Calculated properties

thermal ALD of Ir on Ir(100) from Ir(C2H4)2Cp, then O2, then H2 (doses: 10 Pa for 2 s then 100 Pa for 10 s then 100 Pa for 10 s, with 5 s purges) was studied in a mean-field microkinetic model on optB88-vdW//rev-vdW-DF2 (worse than guessing on published processes) (remark: this model missed its lab check; the model has no sink for the precursor's carbon, so any that stays limits growth; etching; that may be false, as this functional puts deposition too far uphill; the outcome rests on a by-product's vapour pressure, which is very unsure; etching may be this functional's error), where its net number of Ir atoms deposited per unit area per cycle at 400 °C equals -0.58 atoms/nm².